First-principles data

Crystal	Symmetry	Theory	Result
Ti2Ni3Pd3	P3m1	r2SCAN meta-GGA	volume per atom 13.2 Å³/atom
BaCa4Cu2N4	P4/ncc	HSE06 hybrid DFT	magnetization M 0.00 Bohr magnetons per atom